DFT-LDA gives WMoS3Te [P3m1] (-4.5% biaxial strain in the (0001) plane) a strain energy per atom of 72.00 meV atom⁻¹ and a ⟨σ_∥⟩ (tension positive) of -14.69 GPa.